{"compound": "amorphous InGaZnO4", "system": "In atom (neighbours O at 2.11, 2.13, 2.17 and 2.23 Å; H at 1.79 Å; nearest metal Zn at 3.02 Å; 1.79 Å from the defect) at an O vacancy with one H 2.3 Å away (charge -1; as H on metal; the missing O was bonded to 3 In and 1 Ga; the metals nearest to the vacant site are In at 1.9 Å, In at 1.9 Å, Ga at 2.1 Å, In at 2.6 Å and Ga at 3.6 Å)", "method": "r²SCAN", "remark": "not checked against measurements; a learned potential made the glass; it may ionize in a larger cell; metals trap two of the electrons, and in HSE06 such forms are almost never as stable as charge +1; without the cell's charged background, about 0.2 eV higher per unit of positive charge; with the core hole its sign may differ", "initial-state ΔBE(In 1s) vs. the In mean in the defect-free film [eV]": 0.40, "In 1s binding energy shift in the initial-state approximation, relative to the same atom without the defect [eV]": 0.04}